Calculated properties

Task: estimate the r²SCAN result for Sc2Co (I4/mcm).
Answer: magnetic moment 0.00 Bohr magnetons per atom

Q: What does GGA-PBE give for Ba2SeIBr (P21/m)?
A: The magnetic moment is 0.00 Bohr magnetons per atom.

Task: estimate the GGA-PBE result for Mo5B3 (I4/mcm).
Answer: magnetic moment 0.00 Bohr magnetons per atom

Task: estimate the GGA-PBE result for Fe₃Mn₃Si₂ (Im-3m, No. 229).
Answer: magnetic moment 1.45 Bohr magnetons per atom

Q: What does GGA-PBE give for CrTiO3 (R3c)?
A: The magnetic moment is 0.40 Bohr magnetons per atom.

Q: What does r²SCAN give for Ni₂HoSi₂ (I4/mmm, No. 139) (remark: 4f moments left out)?
A: The magnetic moment is 0.00 Bohr magnetons per atom.

Q: What does r²SCAN give for FeCr₃Ta₂ (P6₃/mmc, No. 194)?
A: The magnetic moment is 0.00 Bohr magnetons per atom.

Task: estimate the r2SCAN+rVV10 result for LuK₂Te₂Cl (P6₃/mmc, No. 194).
Answer: magnetic moment 0.00 Bohr magnetons per atom

Q: What does r²SCAN give for Ag3Mg2F7 (I4/mmm)?
A: The magnetic moment is 0.00 Bohr magnetons per atom.

Task: estimate the r2SCAN+U result for RbNiO2 (Ima2).
Answer: magnetic moment 0.00 Bohr magnetons per atom

Q: What does r2SCAN+rVV10 give for CrGa₂SbTe₃ (R3m, No. 160) (remark: the magnetic order is undecided)?
A: The magnetic moment is 0.43 Bohr magnetons per atom.

Q: What does r²SCAN give for MoHgMgO₄ (F-43m, No. 216)?
A: The magnetic moment is 0.00 Bohr magnetons per atom.